DFT results

## Hf1 Mo1 Se2 Te2 (P6̄m2)
rVV10+SOC results
density of electronic states g(E) within roughly 0.2 eV on either side of the Fermi level: 0.430 states/eV per atom

## Nb2Mo4IrPt (Pm)
r2SCAN meta-GGA results
average distance from the Pt site to its 12 nearest neighbors: 2.825 Å

## Ni2 Sn1 Zr2 (Cmmm)
r2SCAN+SOC results
density of electronic states g(E) within roughly 0.2 eV on either side of the Fermi level: 0.577 states/eV per atom

## ordered MgSe₀.₅Te₀.₅ (R3m), (0001) in-plane biaxial strain of -1.2%
r2SCAN meta-GGA results
remark: without LO-TO splitting
highest optical phonon frequency at Γ: 309 1/cm